Calculated properties

| formula | case | method | remark | Q_Bader of O (ground state) [e] | final-state partial charge on O from Bader analysis, including the charge of the core hole [e] |
|---|---|---|---|---|---|
| α-cristobalite SiO2(101) with 4.9 single silanols per nm² | surface O atom (bonded to Si, and to V of the adsorbate; 0.1 Å above the adsorbate-free surface's top heavy atom) beside the adsorbed product of the step O-H* + VOCl3 → O-VCl3(OH)*, coverage 0.61 per nm² | r2SCAN on r2SCAN+rVV10 geometries | the product may have lower forms | -1.24 | -0.79 |